Task: estimate the r2SCAN result for Br substituting for I (site 2 of 2) in a sheet of Bi2SSeI2 (1 in 12).
Answer: substitution energy E_sub -0.35 eV

Task: estimate the r2SCAN+D3(BJ) result for a free-standing 2D crystal of ZnSnSe2 [P63mc] (1L nanosheet).
Answer: theoretical bandgap 1.54 eV

Q: What does PBEsol give for La2AgCu3As4 [P-4m2]?
A: The DOS near EF (about ±0.4 eV) is 0.228 states/eV per atom.

Task: estimate the r2SCAN+SOC result for a neutral Te-on-Y antisite (next to 3 Se and 3 Te) in Y8PTe4Se3 [R-3m] (32-atom cell, from the pure elements) (remark: doubtful: it includes the strain energy of another functional's geometry).
Answer: energy of formation 2.38 eV

Q: What does MGGAC give for PtCs2F4Cl2 [I4/mmm]?
A: The electron effective mass is 1.32 m₀.

Q: What does r2SCAN give for Pd substituting for Ni in CoPt9Ni2 [P4/mmm] (1 in 8)?
A: The substitution energy E_sub is 0.12 eV.

Task: estimate the HSE06 result for the (110) surface plane of Co4Fe [I4/m] (8.8 Å thick film).
Answer: DOS near EF (about ±0.2 eV) 0.277 states/eV per atom, spin polarization ratio near the Fermi energy -11.06 % and highest spin magnetic moment among all atomic sites 3.180 μ_B

Task: estimate the PBEsol result for In at the Sn position (InSn) in Sn3ZnZr5 [P63/mcm] (sublattice concentration 1/12).
Answer: substitution energy E_sub 0.92 eV

Task: estimate the MS1 result for Nb at the Hf position (NbHf) (next to 3 S and 3 Se) in Hf4S4SeTe3 [P3m1] (sublattice concentration 1/12).
Answer: DOS near EF (about ±0.4 eV) 0.342 states/eV per atom

Q: What does r2SCAN give for HMnCl3 [P-1] (remark: not the ground state)?
A: The net spin moment is 1.00 Bohr magnetons per atom.

Q: What does r2SCAN give for Sn3ZnTi12 [Im-3m]?
A: The DOS near EF (about ±0.4 eV) is 1.274 states/eV per atom and the energy of mixing ΔE_mix (reference states: Ti3Sn and Ti3Zn, both in space group Pm-3m) is 3.697 meV/atom.

Task: estimate the PBEsol result for the (110) surface plane of In4NiSr [Cmcm] (4.3 Å thick film) (remark: doubtful).
Answer: DOS near EF (about ±0.2 eV) 0.737 states/eV per atom

Q: What does BEEF-vdW give for the (010) surface of SrZnSn2 [P21/m] (11.3 Å film)?
A: The WF is 4.02 eV.

Task: estimate the LDA result for ZnIr3 [Imm2].
Answer: DOS near EF (about ±0.2 eV) 0.486 states/eV per atom and average vF 5.302 10⁵ m/s

Q: What does HSE06 give for C at the Ge position (CGe) (site 3 of 5) in SnGe5Si8 [Imm2] (sublattice concentration 1/10)?
A: The theoretical maximum bandgap in the neighbourhood of the Fermi energy is 0.779 eV and the theoretical E_gap (HOMO-LUMO) is 0.779 eV.

Q: What does r2SCAN+SOC give for Sn at the Ga position (SnGa) in GaSc3N4 [C2/m] (sublattice concentration 1/4)?
A: The substitution energy E_sub is 1.27 eV.

Task: estimate the PBEsol+SOC result for Zn4Pt5Fe [P4/mmm].
Answer: DOS near EF (about ±0.2 eV) 0.392 states/eV per atom, highest spin magnetic moment among all atomic sites 3.008 μ_B and maximum on-site orbital magnetic moment (absolute value) 0.078 μ_B

Q: What does BEEF-vdW give for Ru6Mn3CrNb2 [C2/m] (remark: doubtful: it includes the strain energy of another functional's geometry)?
A: The energy of mixing ΔE_mix (reference states: NbMnRu2 and CrMnRu2, both in space group P4/mmm) is 11.43 meV/atom.

Q: What does PBEsol give for the (100) surface of SrCo2Ga2 [I4/mmm] (4.1 Å film)?
A: The γ_surf is 1.23 J m⁻².

Q: What does HSE12 give for the (001) surface plane of PdTeI [P42/mmc] (11.2 Å thick film)?
A: The valence band maximum below the vacuum level is 5.95 eV.

Q: What does PBEsol give for the neutral Sb vacancy (VSb) in Pt7CaSb2P2 [I4/mmm] (24-atom supercell) (remark: doubtful: the average over energy may be far from the value at the Fermi level itself, and can even change the other way)?
A: The DOS near EF (about ±0.4 eV) is 0.366 states/eV per atom.

Q: What does HSE06 give for Ti6CuAlGa [P-6]?
A: The heat of formation is -0.22 eV/atom.

Q: What does r2SCAN give for Pd4Pt2B [Fddd]?
A: The DOS near EF (about ±0.4 eV) is 0.914 states/eV per atom.

Task: estimate the HISS result for the (001) surface plane of Ti2Ge [I4/mmm] (14.3 Å thick film).
Answer: theoretical bandgap 0.00 eV